Simulation summary

## tetragonal Au1 Hf1(001) surface (P4/nmm), 18.8 Å thick layer
r2SCAN meta-GGA results
density of states N(E) averaged over approximately EF ± 0.2 eV: 0.566 states/eV per atom

## orthorhombic Au3 In2 Sb1(010) surface (Cmcm), 11.1 Å thick layer
DFT (PBEsol) results
remark: doubtful
density of states N(E) averaged over approximately EF ± 0.2 eV: 0.479 states/eV per atom

## tetragonal Au3 Mg5(101) surface (I4/mcm), 11.9 Å thick layer
TASK results
density of states N(E) averaged over approximately EF ± 0.2 eV: 0.294 states/eV per atom

## Mg1 Sc1 Zr2, (110) thin film, thickness ≈ 9 Å, Zn substituted for the outermost Mg
HISS+SOC results
density of states N(E) averaged over approximately EF ± 0.2 eV: 0.869 states/eV per atom

## Ti2GeSi3 (Pmm2)
r2SCAN+D3(BJ)+SOC results
density of states N(E) averaged over approximately EF ± 0.2 eV: 0.421 states/eV per atom

## orthorhombic Ca2 O3 Sc1(001) surface (Immm), 9.9 Å thick layer
MS0 results
density of states N(E) averaged over approximately EF ± 0.2 eV: 0.258 states/eV per atom

## orthorhombic Mg1 Pd2(001) surface (Pnma), 4.1 Å thick layer
r2SCAN meta-GGA results
remark: doubtful
density of states N(E) averaged over approximately EF ± 0.2 eV: 0.552 states/eV per atom

## AgCu3 (P4/nmm), (100) surface, 5.5 Å film
DFT (PBEsol) results
density of states N(E) averaged over approximately EF ± 0.2 eV: 0.329 states/eV per atom

## Co1 Nb2, (101) thin film, thickness ≈ 10 Å, Ni substituted for the outermost Co
SG4 results
density of states N(E) averaged over approximately EF ± 0.2 eV: 1.203 states/eV per atom

## tetragonal Al1 Mo1 Ta1 Ti1(110) surface (P4mm), 11.5 Å thick layer
r2SCAN meta-GGA results
density of states N(E) averaged over approximately EF ± 0.2 eV: 0.707 states/eV per atom

## tetragonal Pt1 Y5 Zn4(110) surface (P4/mmm), 10.0 Å thick layer
DFT (PBEsol) results
density of states N(E) averaged over approximately EF ± 0.2 eV: 0.924 states/eV per atom

## monoclinic C1 Fe2 Ge2 La1 Y1(010) surface (Cm), 6.0 Å thick layer
HSE06 hybrid DFT results
density of states N(E) averaged over approximately EF ± 0.2 eV: 0.327 states/eV per atom
degree of spin polarisation around EF: 38.84 %
largest atomic spin magnetic moment: 2.349 μB

## rhombohedral F6 Pd1 Rb1(11-20) surface (R-3m), 7.7 Å thick layer
HSE06 hybrid DFT results
remark: doubtful: the cells may be in different spin or electronic states, so their differences needn't come from the stated change
density of states N(E) averaged over approximately EF ± 0.2 eV: 0.438 states/eV per atom

## trigonal Al3 Cu2 (P-3m1)
r2SCAN meta-GGA results
density of states N(E) averaged over approximately EF ± 0.2 eV: 0.214 states/eV per atom

## rhombohedral C1 Sb1 Ti2 (R-3m)
HSE06 hybrid DFT results
density of states N(E) averaged over approximately EF ± 0.2 eV: 0.662 states/eV per atom
avg. Fermi velocity vF: 4.710 10⁵ m/s

## orthorhombic Ni2 Y1 Zn1(001) surface (Pmma), 13.0 Å thick layer
r2SCAN+rVV10 results
density of states N(E) averaged over approximately EF ± 0.2 eV: 0.609 states/eV per atom